Computed values

crystal	system	functional	remark	result
otherwise H-covered Si(110)	reaction AsH2* + H* → AsH* + H2(g) (elimination from an adsorbed fragment; the group's H leaves with the other site's H) at two bonded surface atoms (Ge-AsH2 and Ge-H), 1.25 nm² cell	rev-vdW-DF2//r2SCAN+rVV10	not checked against measurements	reaction energy (to the separated products, at the best site found) 1.16 eV
H2* + O* → OH* + H* on RuAl (110), mixed Al–Ru terminated surface	-	RPBE//rev-vdW-DF2	not checked against measurements	reaction energy (each species adsorbed separately) 0.04 eV
reaction AlH(dmap)* → Al(dmap)* + H* on Al/Cu-terminated θ-CuAl2(101)	dmap: 1-dimethylamino-2-propoxide	optB88-vdW//rev-vdW-DF2	this method puts whole depositions too far uphill	reaction energy (each species adsorbed separately) 0.01 eV
pristine In0.5Ga0.5As(110)	etch step (*As)(*Br)GaBr2 → the surface without it + GaBr3(g) (GaBr3 leaving; once the site has reacted with 3 Br2), A_cell = 1.46 nm²	RPBE//r2SCAN+rVV10	not checked against measurements; the alloy is an ordered stand-in	reaction energy (to the separated products) -0.24 eV
a-SiC:H (42 at.% H, Si40C44H60)	reaction Si-CH3 + HBr → Si-Br + CH4 of one molecule with one Si-CH3 bond, one Si–C bond (1.88 Å, chosen for a low saddle-point energy), Si under attack 4-fold coordinated by C, leaving C shared by 3 H and 1 Si at 106°, 108° and 120° to the bond	r2SCAN+rVV10	this method missed its lab check on reaction energies; the glass is a bond-switching model	reaction energy (from the free gas and the empty glass, with the by-product removed to the gas, negative if favourable) -1.26 eV
CH* + OH* formation from CHOH* on the (210) plane of HfSi with a terminating Si layer (unit cell edges b < c < a)	-	r2SCAN+rVV10//rev-vdW-DF2	not checked against measurements	reaction energy (each species adsorbed separately) -1.40 eV
amorphous Ta2O5 surface bearing 4.7 OH groups per nm²	reaction O-Zr(NMe2)3* + H2O → O-Zr(NMe2)2(OH)* + HNMe2 (co-reactant's ligand exchange; following O-H* + Zr(NMe2)4 → O-Zr(NMe2)3* + HNMe2; the grafted Zr is bonded to two O and one OH of the surface), in-plane supercell area 1.27 nm²	rev-vdW-DF2//r2SCAN+rVV10	not checked against measurements; one patch of a glass that a learned potential made; other bonds change too; the reference surface relaxed to a lower form; the starting fragment isn't quite the equation's	reaction energy (from the separated reactants to the separated products) -0.87 eV; reaction energy (from the separated reactants to the adsorbed products, before desorption) -1.63 eV; desorption energy of the gaseous product 0.76 eV
the reaction Zr(N(CH3)2)2* → Zr(CH3NCH2)(N(CH3)2)* + H* on Al-terminated D023-ZrAl3(110)	-	r2SCAN+rVV10//rev-vdW-DF2	this method puts whole depositions too far uphill	reaction energy (each species adsorbed separately) 0.00 eV
Al(CH3)3I* + MoO2I* → Al(CH3)2I* + MoO2(CH3)I* on Mo(111)	-	RPBE//rev-vdW-DF2	this method puts whole depositions too far uphill; a pose with a barely broken bond is lower	reaction energy (each species adsorbed separately) -1.06 eV
InGaZnO4 (amorphous, OH coverage 6.9 nm⁻²)	reaction O-SiMe2(NMe2)* + H2O → O-SiMe2(OH)* + HNMe2 (co-reactant's ligand exchange; following O-H* + SiMe2(NMe2)2 → O-SiMe2(NMe2)* + HNMe2; the grafted Si is bonded to one O of the surface), A_cell = 1.16 nm²	r2SCAN+rVV10	not checked against measurements; one patch of a glass that a learned potential made; the by-product is still bonded	reaction energy (from the separated reactants to the adsorbed products, before desorption) 0.08 eV
Ge(001)-(2×1) with no spectator adsorbates around the reaction site	reaction SiHCl2* → SiCl2* + H* (decomposition of an adsorbed fragment; the group's H moves to a surface Ge atom that is bonded to its site, and its Si atom bonds to a surface Ge atom that is bonded to its site) at neighbouring atoms of two dimers in one row (Ge-SiHCl2 and Ge-H), in-plane supercell area 2.56 nm²	HSE06-D3(BJ)//r2SCAN+rVV10	not checked against measurements; the reference surface relaxed to a lower form	reaction energy 0.13 eV; reaction energy (to the product, at the best site found) -0.18 eV
reaction O2* → 2 O* on Ru(10-15) precovered with 2.2 tmm per nm²	1.35 nm² cell, tmm: trimethylenemethane	optB88-vdW//rev-vdW-DF2	not checked against measurements; the layer rearranges into a lower form than its reference; an adsorbed state may be short-lived; it may split as it lands; the search may have missed a lower arrangement of the layer	reaction energy (each species adsorbed separately) -3.54 eV
dissociation of adsorbed CH3N(CH2)CH2CH2N(CH3)CH3 into adsorbed CH3N(CH3)CH2CH2N(CH2)CH2 and H on the Co/Si-terminated CoSi2(110) surface	-	r2SCAN+rVV10//rev-vdW-DF2	not checked against measurements	reaction energy (each species adsorbed separately) 0.01 eV
Ta(CH3)* → Ta(CH2)* + H* on the N-terminated ε-TaN(10-11) surface	-	r2SCAN+rVV10//rev-vdW-DF2	this method puts whole depositions too far uphill	reaction energy (each species adsorbed separately) -0.57 eV
β-Si3N4 (0001) slab with 6.0 surface NH2 and 6.0 surface NH per square nanometer	etch step (*N)SiF3 + HF(g) + HF(g) → *NH + HF(g) + SiF4(g) (HF breaking the last Si-N back bond, with a second HF as the proton's relay; once the site has reacted with 2 HF; the site also has a dative bond), 1.50 nm² slab cell	ωB97M-V//r2SCAN+rVV10 with a CCSD(T) cluster correction	not checked against measurements; the reference surface relaxed to a lower form	reaction energy (from the separated reactants to the separated products) -0.72 eV; reaction energy (from the separated reactants to the adsorbed products, before desorption) -1.92 eV; desorption energy of both gaseous products 1.20 eV
Ta3N5 (amorphous)	reaction Ta-N + HCl → Ta-Cl + H-N of one molecule with one Ta-N bond, avg. over 3 typical bond sites	PBE0-D3(BJ) on r2SCAN+rVV10 geometries	the same calculation in r2SCAN+rVV10 missed its lab check on reaction energies; a learned potential made the glass; the search is unsure in glasses with a metal; many such bonds gave no path; at some sites the attacked bond doesn't fully break	reaction energy (from the free gas and the empty glass, negative if favourable) 1.12 eV
*SiH4 + *F → *SiH3 + *HF on the mixed Si/Ti-terminated Ti5Si3(0001) surface	-	rev-vdW-DF2	not checked against measurements; the program warned about an electronic state	reaction energy (each species adsorbed separately) 2.36 eV
the reaction cyclo[C(CH)CHCHCHCH]* → CHCHCHCHCCH* on Ir(100)	-	rev-vdW-DF2	not checked against measurements	reaction energy (each species adsorbed separately) -0.37 eV
x = 1.5 composition of a-SiOₓ modeled by Si44O66	reaction Si-O + HCl → Si-Cl + H-O of one molecule with one Si-O bond, for cleavage of one representative 1.63 Å bond between the attacked Si, bound to 3 O and 1 Si, and the leaving O, bridging 2 Si at 146°	r2SCAN+rVV10	this method missed its lab check on reaction energies; the glass is a bond-switching model; the attacked bond doesn't fully break	reaction energy (from the free gas and the empty glass, negative if favourable) 1.08 eV
ZrSiO4 (amorphous)	reaction Si-O + NH3 → Si-NH2 + H-O of one molecule with one Si-O bond, avg. over 3 typical bond sites	r2SCAN+rVV10	this method missed its lab check on reaction energies; a learned potential made the glass; the search is unsure in glasses with a metal	reaction energy (from the free gas and the empty glass, negative if favourable) 0.97 eV
Si(100)-(2×1), with one Br on each dimer atom	etch step (*Si)2SiBr2 + F(g) → (*Si)SiBr2F + *Si• (F• breaking the Si-Si back bond; once the site has reacted with 1 Br2), 1.18 nm² cell	RPBE//r2SCAN+rVV10	not checked against measurements; includes the strain of a crowded layer; one ligand starts as a bridge to another atom; other bonds change too	reaction energy (from the separated reactants to the product, at the best site found) -4.25 eV
hydroxylated α-cristobalite SiO2(101) with 4.9 single silanols per nm²	reaction O-Mn(iPr-amd)* + NH3 → O-Mn(NH2)* + HiPr-amd (co-reactant's ligand exchange; following O-H* + Mn(iPr-amd)2 → O-Mn(iPr-amd)* + HiPr-amd; the grafted Mn is bonded to one O and one OH of the surface; iPr-amd = N,N'-diisopropylacetamidinato), in-plane supercell area 1.63 nm²	r2SCAN+rVV10	not checked against measurements; other bonds change too	reaction energy (from the separated reactants to the separated products) -0.05 eV
reaction CH3C(CH2)CH2* → tmm* + H* on Hf/N-terminated HfN(100)	tmm: trimethylenemethane	optB88-vdW//rev-vdW-DF2	not checked against measurements	reaction energy (each species adsorbed separately) -0.24 eV
hydroxylated wurtzite ZnO(10-10), with 3.0 terminal OH, 3.0 bridging OH and 3.0 H2O per nm²	reaction O-H* + SiH2(NEt2)2 → O-SiH2(NEt2)* + HNEt2 (first ligand exchange), 1.34 nm² cell	RPBE//r2SCAN+rVV10	not checked against measurements; the by-product is still bonded	reaction energy (from the separated reactants to the adsorbed products, before desorption) 0.96 eV; desorption energy of the gaseous product -0.40 eV
formation of CHC* and adsorbed atomic carbon from CCHC* on rhodium (211) precovered with O at an areal density of 19.7 at./nm²	slab cell with a surface area of 1.07 nm²	RPBE//rev-vdW-DF2	not checked against measurements; the surface itself rearranges; the layer rearranges into a higher form than its reference, and a lower one may exist; an adsorbed state may be short-lived; may include a further rebuilding of the surface	reaction energy (each species adsorbed separately) 0.33 eV
decomposition of surface-bound ZnCl2 to surface-bound ZnCl and chlorine adatom on W(110)	-	RPBE//rev-vdW-DF2	this method puts whole depositions too far uphill	reaction energy (each species adsorbed separately) -0.68 eV
the reaction Ti(CH3)(NH3)Cp2* → Ti(CH3)Cp2* + NH3* on N/Ti-terminated TiN(100)	-	rev-vdW-DF2	this method puts whole depositions too far uphill	reaction energy (each species adsorbed separately) -0.97 eV
CH2C_ads → CHC_ads + H_ads on aluminum-terminated Ni2Al3(10-11)	-	RPBE//rev-vdW-DF2	not checked against measurements	reaction energy (each species adsorbed separately) 0.65 eV
reaction Ni(CH2CHCH2)(Cp)* → Ni(cyclo[CCHCHCHCH])(CH2CHCH2)* + H* on Al/Ni-terminated NiAl(110) precovered with 12.8 Al per nm²	slab cell with a surface area of 0.94 nm²	r2SCAN+rVV10//rev-vdW-DF2	this method puts whole depositions too far uphill; the surface itself rearranges; an adsorbate's ring lies on the surface, and has nearly left its metal; an adsorbed state may be short-lived	reaction energy (each species adsorbed separately) 0.05 eV
surface step SiH3CH3* → CH3* + SiH3* on Si-terminated tetragonal WSi2(112) with a preadsorbed W coverage of 18.5 nm⁻²	slab cell with a surface area of 1.24 nm²	r2SCAN+rVV10//rev-vdW-DF2	not checked against measurements; an adsorbed state may be short-lived; it may split as it lands; the layer is metastable	reaction energy (each species adsorbed separately) -1.11 eV
hydroxylated hexagonal La2O3(0001) (10.0 OH nm⁻²)	reaction OH* + AcOH → OAc* + H2O (surface group's replacement), in-plane supercell area 1.20 nm²	HSE06-D3(BJ)//r2SCAN+rVV10	not checked against measurements	reaction energy (from the separated reactants to the separated products, at the best site found) -1.01 eV
Cl loss from adsorbed SiH2Cl2 to give SiH2Cl* and Cl* on the Co/Si termination of CoSi(100) after preadsorption of 3.4 CH2CHCH2/nm²	slab cell with a surface area of 1.17 nm²	rev-vdW-DF2	not checked against measurements; the layer rearranges into a higher form than its reference, and a lower one may exist; an adsorbed state may be short-lived; it may split as it lands	reaction energy (each species adsorbed separately) -0.48 eV